Relaxed structures from a DFT study of an O vacancy near the interface of orthorhombic HfO2(100) on amorphous Al2O3

They can include metastable forms and reference structures, such as a clean host or a free molecule. Learned potentials proposed many of the starting structures, and made any amorphous part.

A periodic cell (Al54Hf50O180), relaxed in HSE06:
284
Lattice="11.2608 0 0 0.0512 11.2991 0 0 0 24.4026" pbc="T T T"
O 7.088 3.943 0.042
O 6.157 1.581 0.08
O 3.633 8.174 0.106
O 7.49 8.684 0.112
O 1.399 3.411 0.153
O 4.685 4.486 0.244
O 8.591 6.099 0.158
O 10.044 10.058 0.363
O 8.946 2.185 0.487
O 11.092 6.462 0.526
O 1.764 10.959 0.551
Hf 6.425 11.067 0.928
Hf 1.91 1.67 1.113
Hf 8.835 4.242 1.129
Hf 4.142 6.385 1.054
Hf 11.053 8.334 1.196
Hf 1.078 5.071 1.409
Hf 3.205 9.714 1.415
Hf 9.851 0.632 1.536
Hf 5.526 3.032 1.457
Hf 7.531 7.205 1.493
O 3.774 1.808 1.818
O 8.147 10.915 1.947
O 10.606 4.034 2.069
O 1.531 8.546 2.06
O 5.908 6.192 2.242
O 5.05 10.227 2.278
O 9.428 7.912 2.403
O 0.434 1.161 2.479
O 7.298 3.415 2.549
O 2.812 5.638 2.515
O 6.059 1.209 2.685
O 3.858 7.985 2.716
O 1.64 3.392 2.758
O 8.344 5.655 2.774
O 10.55 10.244 2.832
O 0.408 6.35 3.125
O 7.083 8.554 3.088
O 2.659 10.885 3.122
O 9.378 1.764 3.211
O 4.888 3.939 3.218
Hf 4.332 0.638 3.678
Hf 8.794 9.624 3.686
Hf 11.118 2.885 3.755
Hf 6.59 5.104 3.839
Hf 2.121 7.401 3.766
Hf 7.539 1.832 4.068
Hf 3.072 4.073 4.102
Hf 9.861 6.334 4.065
Hf 5.324 8.575 4.072
Hf 0.818 10.855 4.087
O 3.183 2.008 4.616
O 0.96 8.819 4.646
O 7.717 11.068 4.619
O 9.972 4.309 4.662
O 5.445 6.575 4.708
O 4.708 10.342 5.034
O 0.163 1.288 5.109
O 2.417 5.815 5.115
O 9.191 8.081 5.064
O 6.916 3.53 5.172
O 5.785 1.289 5.344
O 1.314 3.537 5.377
O 8.068 5.807 5.355
O 3.553 8.083 5.36
O 10.34 10.332 5.402
O 8.804 2.025 5.824
O 4.321 4.279 5.842
O 11.075 6.549 5.815
O 6.599 8.816 5.798
O 2.097 11.052 5.823
Hf 1.947 1.783 6.378
Hf 8.713 4.067 6.392
Hf 4.21 6.332 6.395
Hf 10.965 8.597 6.375
Hf 6.489 10.85 6.352
Hf 9.941 0.609 6.707
Hf 5.475 2.852 6.731
Hf 0.961 5.119 6.713
Hf 7.736 7.385 6.703
Hf 3.245 9.648 6.719
O 3.765 1.699 7.289
O 10.536 3.959 7.293
O 6.054 6.229 7.254
O 1.529 8.543 7.287
O 8.284 10.769 7.293
O 0.469 1.11 7.71
O 7.246 3.397 7.747
O 2.732 5.641 7.696
O 9.502 7.922 7.74
O 5.037 10.167 7.746
O 6.126 1.135 8.005
O 1.612 3.369 8.023
O 8.423 5.64 7.962
O 3.891 7.912 7.974
O 10.618 10.155 7.995
O 0.394 6.255 8.446
O 7.159 8.476 8.446
O 9.38 1.743 8.475
O 4.898 3.955 8.479
O 2.697 10.746 8.487
Hf 4.377 0.562 9.015
Hf 11.073 2.84 9.019
Hf 6.608 5.122 8.99
Hf 2.122 7.347 8.985
Hf 8.829 9.667 9.046
Hf 9.851 6.353 9.338
Hf 0.833 10.758 9.282
Hf 7.577 1.825 9.404
Hf 3.096 3.982 9.35
Hf 5.373 8.526 9.384
O 5.355 6.491 9.818
O 3.19 1.943 9.916
O 0.938 8.754 9.905
O 10.032 4.327 9.983
O 7.691 11.101 9.956
O 2.443 5.711 10.22
O 0.199 1.186 10.275
O 6.983 3.566 10.336
O 9.262 8.082 10.389
O 8.032 5.847 10.517
O 4.73 10.292 10.47
O 3.514 8.024 10.631
O 10.274 10.379 10.594
O 5.718 1.324 10.682
O 1.306 3.457 10.691
O 6.732 8.841 11
O 8.846 2.011 11.151
O 4.334 4.218 11.212
O 11.066 6.577 11.172
O 2.1 10.876 11.172
Hf 1.871 1.551 11.491
Hf 8.591 4.131 11.628
Hf 4.082 6.252 11.603
Hf 11.012 8.703 11.622
Hf 6.488 10.805 11.675
Hf 0.793 5.019 11.881
Hf 7.838 7.374 11.941
Hf 9.969 0.6 12.146
Hf 3.376 9.501 12.091
Hf 5.317 2.719 12.191
O 5.88 6.775 12.333
O 10.398 4.081 12.638
O 3.396 1.956 12.729
O 2.355 5.894 12.705
O 8.391 10.626 12.67
O 1.49 8.493 12.76
O 0.399 1.619 12.898
O 7.088 3.371 12.944
O 8.297 5.672 13.075
O 9.637 8.047 13.09
O 11.06 10.299 13.076
O 6.089 0.915 13.175
O 5.188 9.773 13.15
O 3.802 7.677 13.393
O 7.357 8.209 13.811
O 9.398 1.928 13.891
Al 10.93 2.945 13.927
O 1.358 3.858 13.867
Al 5.603 7.748 13.874
O 2.852 10.399 13.874
Al 2.1 7.128 14.018
Al 8.636 9.467 14.049
O 4.4 3.76 14.117
Al 2.872 2.874 14.156
Al 1.183 9.874 14.167
Al 7.899 2.704 14.339
O 0.311 6.335 14.431
Al 7.661 5.702 14.721
Al 10.137 7.321 14.7
Al 6.361 0.33 14.804
O 5.909 6.043 14.784
Al 4.186 9.914 14.988
Al 4.456 5.131 15.182
O 7.738 10.508 15.23
O 2.747 5.786 15.327
O 1.578 8.389 15.261
O 8.079 4.108 15.404
Al 0.968 4.934 15.378
O 9.996 9.014 15.356
O 6.96 1.807 15.47
O 2.29 2.112 15.527
O 5.233 8.485 15.465
O 10.775 3.829 15.571
O 0.757 10.94 15.601
O 8.888 6.573 15.706
O 5.033 11.29 15.778
Al 1.62 0.907 16.491
O 3.213 9.916 16.507
Al 10.956 9.929 16.553
Al 9.35 3.943 16.654
O 4.416 4.859 16.935
Al 2.195 8.613 16.92
Al 8.15 10.261 16.927
Al 6.076 8.108 16.977
Al 7.289 1.983 17.163
O 1.154 5.226 17.199
O 9.033 2.298 17.294
O 7.812 8.586 17.291
O 6.616 6.426 17.413
O 9.749 10.841 17.41
Al 2.906 5.649 17.46
Al 4.315 10.975 17.473
Al 8.524 6.854 17.629
O 7.224 0.29 17.721
O 0.43 1.36 17.742
O 3.089 7.368 17.743
O 2.776 0.671 17.824
O 0.711 9.151 17.778
O 6.406 3.201 17.901
Al 5.903 4.837 17.899
O 5.325 9.398 17.896
O 8.973 5.061 17.966
O 10.28 7.152 18.232
Al 10.032 1.148 18.261
Al 0.207 5.856 18.568
O 5.003 0.26 19.038
Al 1.62 1.104 19.142
O 3.094 5.348 19.281
Al 0.041 8.336 19.278
Al 6.851 0.122 19.439
O 1.21 7.004 19.459
Al 4.984 9.24 19.59
O 1.666 2.866 19.706
O 5.808 4.934 19.662
O 7.947 6.787 19.708
Al 3.05 7.247 19.735
O 10.159 2.153 19.774
O 10.812 4.759 19.774
O 4.976 7.491 19.845
O 3.207 9.197 19.831
O 8.778 0.216 19.914
Al 9.003 5.141 19.94
O 0.509 11.155 19.944
O 9.784 8.884 20.123
Al 3.046 3.883 20.219
O 4.426 2.819 20.315
O 8.069 3.715 20.3
Al 6.271 6.452 20.325
O 6.426 9.99 20.348
O 6.788 1.626 20.358
Al 0.094 3.227 20.401
Al 6.233 3.371 20.45
O 2.708 0.578 20.491
Al 4.386 1.069 20.477
Al 8.567 2.003 20.611
Al 10.211 10.564 20.637
Al 2.052 10.236 20.753
O 0.817 8.935 20.962
Al 8.868 7.678 21.123
O 9.28 5.985 21.561
O 3.023 7.166 21.789
O 2.525 4.282 21.922
O 4.969 0.301 21.986
O 7.721 8.687 22.033
O 0.23 2.766 22.105
O 6.38 6.245 22.063
Al 6.292 10.282 22.096
O 6.187 3.515 22.267
O 8.701 2.07 22.382
O 0.474 6.331 22.434
Al 0.287 8.086 22.389
O 2.776 10.098 22.427
O 10.24 10.559 22.387
O 5.279 8.873 22.535
Al 2.135 5.886 22.632
Al 3.575 8.55 22.779
Al 1.811 2.957 22.896
O 9.841 7.974 22.893
Al 6.565 7.763 23.096
Al 3.722 0.09 23.299
Al 10.023 5.998 23.279
O 2.737 1.582 23.425
Al 7.243 2.482 23.357
Al 10.149 2.48 23.392
Al 6.027 4.971 23.388
Al 8.815 9.562 23.378
O 7.409 10.854 23.37
O 10.002 4.225 23.767
O 0.821 8.92 23.812
Al 0.254 10.662 23.779
O 11.11 1.12 24.204
O 5.905 6.669 24.322
O 2.434 5.842 24.359

A periodic cell (Al54Hf50O180, charge -1, net moment 1 μB), relaxed in HSE06:
284
Lattice="11.2608 0 0 0.0512 11.2991 0 0 0 24.4026" pbc="T T T"
O 6.109 1.602 0.086
O 7.087 3.956 0.052
O 3.612 8.146 0.09
O 7.503 8.647 0.078
O 1.438 3.319 0.222
O 4.682 4.495 0.232
O 8.598 6.086 0.155
O 10.019 9.998 0.36
O 8.896 2.174 0.47
O 11.1 6.422 0.508
O 1.631 10.848 0.539
Hf 6.386 11.086 0.931
Hf 4.136 6.389 1.046
Hf 2.016 1.48 1.114
Hf 8.83 4.239 1.135
Hf 11.084 8.288 1.185
Hf 1.091 5.009 1.409
Hf 3.228 9.751 1.386
Hf 9.852 0.619 1.524
Hf 5.518 3.075 1.484
Hf 7.539 7.204 1.482
O 8.136 10.898 1.938
O 3.772 2.035 1.95
O 10.589 4.029 2.068
O 1.546 8.56 2.06
O 5.919 6.191 2.225
O 9.44 7.92 2.393
O 5.08 10.212 2.37
O 0.432 1.186 2.465
O 2.821 5.642 2.504
O 7.312 3.433 2.565
O 6.061 1.231 2.68
O 3.867 7.989 2.711
O 8.358 5.67 2.775
O 10.538 10.275 2.834
O 1.588 3.478 2.856
O 0.405 6.383 3.101
O 7.092 8.536 3.09
O 2.632 10.992 3.071
O 9.37 1.763 3.196
O 4.93 4.002 3.269
Hf 4.33 0.672 3.652
Hf 2.125 7.414 3.742
Hf 8.777 9.64 3.657
Hf 11.107 2.894 3.756
Hf 6.602 5.144 3.848
Hf 7.541 1.856 4.062
Hf 3.087 4.079 4.1
Hf 9.871 6.362 4.053
Hf 5.314 8.63 4.05
Hf 0.809 10.885 4.07
O 0.97 8.843 4.636
O 7.715 11.083 4.617
O 3.204 2.031 4.657
O 9.983 4.337 4.67
O 5.461 6.614 4.708
O 0.167 1.306 5.113
O 2.428 5.829 5.106
O 9.2 8.105 5.057
O 4.69 10.381 5.057
O 6.933 3.559 5.182
O 5.799 1.317 5.347
O 1.325 3.546 5.425
O 8.084 5.835 5.364
O 3.555 8.11 5.351
O 10.349 10.355 5.407
O 8.819 2.047 5.82
O 11.092 6.572 5.809
O 6.601 8.848 5.796
O 2.095 11.068 5.818
O 4.333 4.309 5.867
Hf 6.492 10.875 6.345
Hf 1.96 1.798 6.382
Hf 8.722 4.091 6.387
Hf 4.218 6.358 6.378
Hf 10.976 8.618 6.358
Hf 9.951 0.628 6.7
Hf 5.484 2.876 6.726
Hf 0.972 5.137 6.705
Hf 7.737 7.414 6.69
Hf 3.254 9.673 6.706
O 3.775 1.724 7.309
O 10.54 3.984 7.307
O 6.06 6.254 7.256
O 1.535 8.565 7.287
O 8.288 10.792 7.295
O 0.471 1.128 7.717
O 7.254 3.416 7.75
O 2.737 5.666 7.692
O 9.505 7.944 7.732
O 5.045 10.187 7.755
O 6.135 1.154 8.009
O 1.618 3.388 8.045
O 8.428 5.661 7.964
O 3.898 7.934 7.97
O 10.624 10.172 7.996
O 7.165 8.495 8.449
O 9.385 1.761 8.479
O 4.909 3.972 8.493
O 0.399 6.277 8.45
O 2.702 10.771 8.488
Hf 4.386 0.582 9.013
Hf 11.078 2.858 9.018
Hf 6.613 5.142 8.984
Hf 2.128 7.364 8.974
Hf 8.837 9.683 9.034
Hf 3.104 3.997 9.349
Hf 9.855 6.37 9.329
Hf 0.839 10.773 9.276
Hf 7.582 1.842 9.398
Hf 5.375 8.545 9.376
O 5.359 6.509 9.82
O 3.202 1.96 9.931
O 0.944 8.769 9.906
O 10.043 4.346 9.994
O 7.697 11.114 9.959
O 2.452 5.727 10.216
O 0.204 1.198 10.279
O 6.994 3.581 10.334
O 9.266 8.097 10.385
O 8.036 5.86 10.517
O 4.735 10.307 10.478
O 3.517 8.041 10.632
O 10.278 10.391 10.593
O 5.725 1.338 10.685
O 1.312 3.469 10.701
O 6.73 8.851 11.005
O 8.852 2.023 11.155
O 4.34 4.231 11.225
O 11.069 6.591 11.175
O 2.106 10.886 11.178
Hf 1.876 1.563 11.49
Hf 8.594 4.142 11.624
Hf 4.084 6.266 11.599
Hf 11.016 8.712 11.616
Hf 6.496 10.816 11.67
Hf 0.789 5.029 11.881
Hf 7.839 7.383 11.936
Hf 9.976 0.607 12.139
Hf 3.383 9.514 12.091
Hf 5.315 2.725 12.192
O 5.883 6.779 12.335
O 10.399 4.087 12.645
O 3.399 1.955 12.738
O 2.354 5.901 12.701
O 8.396 10.632 12.668
O 1.493 8.499 12.761
O 0.404 1.623 12.899
O 7.088 3.376 12.943
O 8.299 5.678 13.075
O 9.638 8.051 13.085
O 11.061 10.303 13.077
O 6.091 0.919 13.175
O 5.191 9.782 13.163
O 3.806 7.683 13.394
O 7.359 8.213 13.809
O 9.404 1.926 13.889
Al 10.933 2.946 13.926
O 1.362 3.86 13.868
Al 5.608 7.747 13.876
O 2.852 10.399 13.88
Al 2.102 7.13 14.015
Al 8.64 9.469 14.042
O 4.399 3.753 14.131
Al 2.87 2.871 14.163
Al 1.184 9.872 14.165
Al 7.9 2.695 14.329
O 0.306 6.332 14.43
Al 7.66 5.689 14.719
Al 10.128 7.314 14.694
Al 6.358 0.318 14.799
O 5.909 6.036 14.784
Al 4.188 9.907 14.989
Al 4.451 5.132 15.186
O 7.737 10.497 15.226
O 2.745 5.789 15.319
O 1.578 8.385 15.261
O 8.088 4.095 15.398
Al 0.97 4.933 15.376
O 9.995 9.007 15.353
O 6.971 1.791 15.46
O 2.275 2.112 15.533
O 5.237 8.478 15.47
O 10.779 3.821 15.573
O 0.755 10.934 15.601
O 8.88 6.568 15.703
O 5.032 11.284 15.781
Al 1.603 0.907 16.497
O 3.219 9.898 16.51
Al 10.956 9.919 16.551
Al 9.352 3.92 16.656
O 4.407 4.854 16.938
Al 2.198 8.598 16.921
Al 8.149 10.246 16.923
Al 6.071 8.098 16.986
Al 7.291 1.967 17.154
O 1.157 5.213 17.198
O 9.033 2.279 17.305
O 7.806 8.574 17.293
O 6.61 6.412 17.414
O 9.745 10.822 17.406
Al 2.902 5.634 17.48
Al 4.308 10.967 17.478
Al 8.52 6.84 17.632
O 7.217 0.275 17.709
O 3.087 7.354 17.749
O 2.761 0.656 17.82
O 0.413 1.342 17.752
O 0.712 9.14 17.774
O 6.4 3.192 17.859
Al 5.897 4.822 17.898
O 5.32 9.388 17.909
O 8.978 5.046 17.96
O 10.281 7.138 18.215
Al 10.015 1.12 18.293
Al 0.2 5.838 18.563
O 4.998 0.277 19.027
Al 1.608 1.085 19.146
O 3.088 5.326 19.296
Al 0.038 8.321 19.267
Al 6.833 0.118 19.426
O 1.205 6.986 19.451
Al 4.984 9.209 19.603
O 1.664 2.847 19.71
O 5.807 4.908 19.661
O 7.95 6.767 19.696
O 10.163 2.148 19.792
O 10.813 4.74 19.769
Al 3.044 7.227 19.752
O 4.977 7.461 19.835
O 3.208 9.175 19.841
O 8.79 0.213 19.874
Al 9.002 5.119 19.936
O 0.498 11.139 19.949
O 9.775 8.86 20.105
Al 3.04 3.86 20.24
O 4.425 2.803 20.333
O 8.06 3.698 20.285
Al 6.276 6.428 20.319
O 6.415 9.993 20.343
O 6.789 1.613 20.352
Al 0.1 3.217 20.422
O 2.704 0.553 20.482
Al 4.379 1.052 20.486
Al 6.231 3.356 20.479
Al 8.564 1.995 20.613
Al 10.198 10.538 20.628
Al 2.052 10.217 20.765
O 0.812 8.915 20.947
Al 8.868 7.655 21.132
O 9.268 5.947 21.552
O 3.012 7.14 21.776
O 2.521 4.248 21.94
O 4.967 0.284 21.991
O 7.707 8.68 22.01
O 0.236 2.758 22.124
O 6.385 6.226 22.053
Al 6.288 10.263 22.103
O 6.201 3.499 22.282
O 8.693 2.057 22.376
O 0.468 6.286 22.405
Al 0.273 8.038 22.356
O 2.78 10.08 22.433
O 10.201 10.519 22.372
O 5.268 8.84 22.491
Al 2.13 5.859 22.633
O 9.823 7.934 22.843
Al 3.567 8.527 22.776
Al 1.806 2.933 22.948
Al 6.558 7.749 23.082
Al 3.741 0.069 23.32
Al 10.023 5.965 23.277
O 2.728 1.531 23.404
Al 7.262 2.471 23.403
Al 10.138 2.454 23.392
Al 6.027 4.964 23.392
Al 8.796 9.54 23.378
O 7.4 10.847 23.374
O 10.004 4.198 23.769
O 0.788 8.859 23.776
Al 0.2 10.607 23.77
O 11.045 1.07 24.175
O 5.902 6.663 24.309
O 2.426 5.805 24.352

A periodic cell (Al54Hf50O180, charge -2), relaxed in HSE06:
284
Lattice="11.2608 0 0 0.0512 11.2991 0 0 0 24.4026" pbc="T T T"
O 6.056 1.644 0.072
O 7.078 3.968 0.059
O 8.599 6.08 0.143
O 3.615 8.151 0.091
O 7.525 8.625 0.055
O 1.449 3.323 0.226
O 4.674 4.506 0.215
O 8.866 2.165 0.447
O 10.032 10 0.361
O 11.091 6.414 0.489
O 1.694 10.861 0.511
Hf 4.127 6.402 1.046
Hf 6.288 11.132 0.952
Hf 2.05 1.486 1.123
Hf 8.822 4.241 1.13
Hf 11.089 8.274 1.18
Hf 1.079 5.002 1.411
Hf 3.258 9.778 1.406
Hf 9.826 0.61 1.53
Hf 5.504 3.115 1.497
Hf 7.54 7.203 1.472
O 8.107 10.895 1.931
O 10.566 4 2.05
O 1.551 8.533 2.038
O 3.655 2.301 2.091
O 5.931 6.169 2.203
O 9.443 7.92 2.384
O 5.138 10.106 2.443
O 0.454 1.173 2.468
O 2.821 5.614 2.482
O 6.019 1.241 2.641
O 7.317 3.427 2.564
O 3.869 7.95 2.711
O 8.375 5.67 2.764
O 10.516 10.276 2.835
O 1.505 3.534 2.896
O 0.392 6.379 3.079
O 7.104 8.479 3.118
O 9.352 1.743 3.195
O 2.588 10.816 3.17
O 4.98 4.038 3.308
Hf 4.24 0.621 3.495
Hf 8.747 9.635 3.637
Hf 2.123 7.392 3.727
Hf 11.075 2.88 3.768
Hf 6.623 5.165 3.849
Hf 3.105 3.993 4.05
Hf 9.871 6.373 4.05
Hf 7.508 1.853 4.061
Hf 5.302 8.646 4.057
Hf 0.774 10.858 4.091
O 0.93 8.8 4.629
O 7.702 11.078 4.611
O 3.17 1.967 4.654
O 9.98 4.341 4.669
O 5.471 6.611 4.712
O 0.146 1.296 5.128
O 2.435 5.793 5.078
O 9.198 8.105 5.058
O 4.678 10.395 5.089
O 6.945 3.576 5.185
O 3.542 8.1 5.343
O 5.846 1.336 5.373
O 1.324 3.518 5.441
O 8.096 5.842 5.367
O 10.337 10.345 5.422
O 8.821 2.048 5.812
O 11.09 6.555 5.81
O 6.598 8.851 5.801
O 4.313 4.277 5.867
O 2.043 11.036 5.862
Hf 4.209 6.331 6.348
Hf 6.475 10.886 6.335
Hf 1.964 1.773 6.377
Hf 8.722 4.089 6.382
Hf 10.976 8.604 6.354
Hf 9.946 0.626 6.699
Hf 5.488 2.87 6.719
Hf 0.983 5.118 6.684
Hf 7.728 7.416 6.681
Hf 3.264 9.67 6.695
O 3.777 1.712 7.315
O 10.539 3.977 7.309
O 6.054 6.239 7.251
O 1.534 8.551 7.285
O 8.28 10.793 7.3
O 0.464 1.126 7.733
O 2.734 5.66 7.687
O 9.498 7.938 7.732
O 7.257 3.411 7.756
O 5.05 10.18 7.776
O 6.131 1.153 8.025
O 8.425 5.656 7.966
O 3.9 7.927 7.964
O 10.621 10.165 8.002
O 1.618 3.383 8.053
O 0.397 6.271 8.449
O 9.381 1.761 8.484
O 4.908 3.97 8.502
O 7.162 8.483 8.457
O 2.705 10.762 8.499
Hf 4.382 0.58 9.013
Hf 11.078 2.856 9.013
Hf 6.608 5.143 8.978
Hf 2.125 7.362 8.958
Hf 8.83 9.682 9.025
Hf 3.101 3.999 9.342
Hf 9.854 6.369 9.318
Hf 0.836 10.775 9.27
Hf 7.578 1.845 9.395
Hf 5.367 8.549 9.368
O 5.357 6.51 9.822
O 3.204 1.962 9.938
O 0.946 8.768 9.906
O 10.042 4.346 9.997
O 7.699 11.116 9.965
O 2.453 5.727 10.214
O 0.2 1.196 10.291
O 6.989 3.582 10.341
O 9.267 8.096 10.384
O 8.034 5.86 10.518
O 4.734 10.308 10.492
O 3.516 8.044 10.632
O 10.278 10.39 10.594
O 5.726 1.337 10.69
O 1.312 3.469 10.703
O 6.729 8.853 11.009
O 8.851 2.027 11.161
O 4.34 4.234 11.233
O 11.069 6.593 11.175
O 2.107 10.887 11.185
Hf 1.881 1.564 11.489
Hf 8.596 4.145 11.62
Hf 4.085 6.268 11.594
Hf 11.018 8.712 11.609
Hf 6.501 10.817 11.668
Hf 0.791 5.032 11.874
Hf 7.84 7.385 11.93
Hf 9.985 0.61 12.129
Hf 3.387 9.516 12.088
Hf 5.322 2.728 12.184
O 5.884 6.781 12.338
O 10.403 4.092 12.647
O 3.403 1.958 12.739
O 2.353 5.906 12.7
O 8.401 10.636 12.669
O 1.494 8.501 12.763
O 0.409 1.625 12.903
O 7.09 3.38 12.946
O 8.303 5.681 13.075
O 9.64 8.053 13.084
O 11.063 10.305 13.076
O 6.094 0.92 13.175
O 5.195 9.78 13.176
O 3.807 7.685 13.397
O 7.363 8.215 13.809
O 9.411 1.929 13.892
Al 10.938 2.949 13.925
O 1.366 3.864 13.871
Al 5.612 7.753 13.876
O 2.856 10.402 13.88
Al 2.104 7.134 14.013
Al 8.646 9.47 14.038
O 4.4 3.756 14.139
Al 2.873 2.873 14.163
Al 1.187 9.873 14.16
Al 7.906 2.696 14.327
O 0.307 6.336 14.435
Al 7.663 5.69 14.718
Al 10.126 7.315 14.692
Al 6.363 0.317 14.796
O 5.913 6.037 14.786
Al 4.195 9.908 14.986
Al 4.451 5.137 15.187
O 7.741 10.495 15.225
O 2.746 5.794 15.318
O 1.581 8.388 15.261
O 8.096 4.096 15.397
Al 0.974 4.937 15.376
O 9.998 9.007 15.352
O 6.982 1.787 15.457
O 2.277 2.113 15.532
O 5.241 8.477 15.475
O 10.785 3.823 15.575
O 0.758 10.935 15.598
O 8.88 6.571 15.704
O 5.038 11.286 15.781
Al 1.601 0.909 16.495
O 3.226 9.899 16.508
Al 10.96 9.919 16.547
Al 9.358 3.919 16.657
O 4.407 4.861 16.94
Al 2.203 8.602 16.92
Al 8.154 10.247 16.922
Al 6.073 8.101 16.992
Al 7.298 1.967 17.15
O 1.161 5.215 17.199
O 9.039 2.279 17.31
O 7.809 8.576 17.295
O 6.613 6.415 17.415
O 9.75 10.822 17.401
Al 2.905 5.64 17.486
Al 4.312 10.97 17.478
Al 8.524 6.843 17.637
O 7.222 0.276 17.706
O 0.412 1.346 17.749
O 3.093 7.358 17.748
O 2.759 0.655 17.816
O 6.405 3.2 17.835
O 0.718 9.144 17.772
Al 5.899 4.825 17.896
O 5.324 9.394 17.916
O 8.992 5.049 17.959
O 10.288 7.144 18.212
Al 10.017 1.116 18.305
Al 0.203 5.842 18.563
O 5.001 0.299 19.017
Al 1.609 1.09 19.143
O 3.092 5.331 19.3
Al 0.044 8.328 19.268
Al 6.832 0.128 19.422
O 1.21 6.992 19.446
Al 4.992 9.207 19.613
O 1.67 2.854 19.704
O 5.815 4.908 19.658
O 7.959 6.772 19.688
O 10.173 2.159 19.795
O 10.823 4.745 19.773
Al 3.048 7.232 19.761
O 4.984 7.459 19.828
O 3.215 9.18 19.836
O 8.803 0.224 19.861
Al 9.011 5.125 19.938
O 0.499 11.145 19.942
O 9.78 8.869 20.1
Al 3.044 3.865 20.244
O 6.8 1.625 20.34
O 4.43 2.81 20.337
O 8.067 3.706 20.278
Al 6.286 6.429 20.316
O 6.415 10.008 20.343
Al 0.111 3.222 20.432
O 2.705 0.56 20.474
Al 4.379 1.058 20.485
Al 6.239 3.363 20.492
Al 8.571 2.005 20.611
Al 10.205 10.543 20.632
Al 2.061 10.222 20.766
O 0.817 8.921 20.942
Al 8.877 7.665 21.138
O 9.272 5.953 21.548
O 3.015 7.149 21.773
O 2.523 4.253 21.94
O 4.968 0.291 21.982
O 6.4 6.227 22.046
O 7.71 8.692 21.998
O 0.255 2.748 22.128
Al 6.287 10.272 22.113
O 6.218 3.507 22.285
O 8.698 2.06 22.368
O 0.471 6.293 22.39
Al 0.277 8.046 22.355
O 2.79 10.089 22.424
O 10.21 10.532 22.373
O 5.271 8.833 22.464
Al 2.132 5.867 22.633
O 9.827 7.943 22.831
Al 3.574 8.537 22.787
Al 1.824 2.934 22.959
Al 6.565 7.753 23.074
Al 3.766 0.062 23.339
Al 10.026 5.963 23.276
O 2.764 1.542 23.422
Al 10.141 2.446 23.393
Al 7.273 2.469 23.427
Al 6.026 4.971 23.395
Al 8.79 9.556 23.388
O 7.394 10.858 23.381
O 10.004 4.191 23.757
O 0.794 8.867 23.771
Al 0.215 10.614 23.78
O 11.047 1.069 24.19
O 2.417 5.815 24.348
O 5.896 6.671 24.296
